Computed values

r²SCAN predicts that Ca3 Co4 Ge4 in I-43m has an enthalpy of formation of -0.4 eV/atom.
a fit to the RPA's screening (on r2SCAN's bands) predicts that Ag1 In1 Se2 in Pmc21 has a screening wave vector of 1.17 Å⁻¹.
r²SCAN predicts that Fe3 Ni1 in Pm-3n has a magnetic moment per atom of 2.3 μB/atom.
HSE06 predicts that ζ-V2O5 in C2/m (temperature: 300) has a lattice contribution to the thermal conductivity at room temperature, maximum over all directions (Boltzmann transport, HSE06) of 6.53 W/m-K, a direction-averaged LTC in the isotopically pure limit at room temperature (phonon BTE at the HSE06 level) of 4.11 W/m-K, a HSE06-BTE ratio of four-phonon to total scattering for heat-conducting modes at room temperature of 14.6 %, a MFP below which phonons contribute 50% of κ_lat at room temperature (HSE06, BTE) of 24.4 nm, a κ_L along a at room temperature (HSE06, BTE) of 2.56 W/m-K and a BTE-calculated LTC along the b axis at room temperature using HSE06 of 6.53 W/m-K. In experiments on V2O5 (Pmmn), the thermal conductivity is 4.4 W/(m K) (298 K).
r2SCANh gives La4 Mg1 O27 W8 in P-3c1 a D_calc of 7.87 g/cm3 and an energy relative to competing phases of 82 meV per atom.
linear response in r2SCAN predicts that O5 Sc6 in C2/m (spin-orbit: if heavy) has a r2SCAN electron-phonon coupling constant λ including any spin-orbit correction of 0.75.
r²SCAN predicts that Cd1 Hg3 Li8 Mg4 P8 in P-4 has a magnetic moment per atom of 0.0 μB/atom.
HSE06 gives Ag1 Al1 Se4 Zn2 in I-42m a frequency of the highest optical mode at Γ calculated with the HSE06 hybrid functional, neglecting LO–TO splitting of 362 1/cm, an integrated molar absorption coefficient of the strongest IR line at the HSE06 level of 595 km/mol per formula unit, a volume-normalised total infrared band strength at the HSE06 level of 9.10 km/mol per Å³, a fraction of the total IR intensity in the strongest line (HSE06) of 34 % and a frequency ω of the mode with the highest IR intensity at the HSE06 level of 351 1/cm.
phonons alone in r2SCAN, at 300 K predicts that ScSiSe in P4/nmm (spin-orbit: if heavy) has a phonon contribution to the electrical resistivity at room temperature at the r2SCAN level, with any spin-orbit coupling (SOC) correction included of 23.93 μΩ cm and a r2SCAN electron mean free path at room temperature, including any spin-orbit correction of 7.0 nm.
r2SCAN+rVV10 predicts that Ba1 P6 Pt4 Si6 in R-3 has a volume per atom of 17 Å^3/atom.
a photodiode's simulation (drift-diffusion, with HSE06's gap and AMSET on r2SCAN's bands) predicts that cubic BAs in F-43m (wavelength: 266, thickness: 1000, diameter: 30, bias: 2, gap: HSE06, bands: semilocal) has a photodetector bandwidth of 43.47 GHz, a quantum efficiency η at λ = 266 nm of 100 %, a product of 3 dB bandwidth and QE of 43.47 GHz and a saturation current density J_sat of 5200.9 A/cm².
r2SCAN+rVV10 gives B2 Be2 H1 O7 Y1 in C2 a bulk modulus B of 95 GPa.
DD-RSH-CAM with spin-orbit coupling predicts that Sr3PbS4 in I4/mmm has a calculated E_gap of 1.9 eV.
HSE06 predicts that Ag1 Bi1 O6 Ti2 in Pmc21 has a calculated E_gap of 3.5 eV.
Boltzmann equation in the hybrid HSE06 predicts that Al5 B6 Co1 O18 in P-3 (temperature: 300) has a directionally averaged HSE06 κ_L at room temperature of 34.0 W/m-K, a lattice thermal conductivity along the least conductive direction at room temperature (BTE, HSE06) of 29.98 W/m-K, an anisotropy factor κ_lat(max)/κ_lat(min) at room temperature from the BTE with the HSE06 hybrid functional of 1.20 and a mean frequency-normalised phonon linewidth at room temperature from HSE06 Boltzmann transport of 0.56 %.
r2SCAN+U predicts that Sr2CuO3 in Immm has an enthalpy of formation of -2.4 eV/atom.